First-principles data

Task: estimate the HSE06 hybrid DFT result for missing O atom with H added, near the boundary of amorphous HfO2 on amorphous SiO2 (2.7 angstroms inside the HfO2 (amorphous) from interface 1) (remark: one site in one model; the glass itself may hold the carrier; includes a wider rearrangement of the stack; this method missed its lab check).
Answer: (+1/-1) charge transition level above the VBM of amorphous HfO2 4.72 eV

Q: What does r2SCAN meta-GGA give for Hf-on-Al substitutional defect near the amorphous HfO2/amorphous Al2O3 heterointerface (distance to interface 1 = 0.4 Å, in a-Al2O3, O coordination number 5) (remark: one site in one model; the glass itself may hold the carrier; not converged with the cell's size; the same calculation in HSE06 missed its lab check)?
A: The (+1/0) charge transition level above the VBM of amorphous HfO2 is 3.64 eV and the (0/-1) charge transition level above the VBM of amorphous HfO2 is 3.75 eV.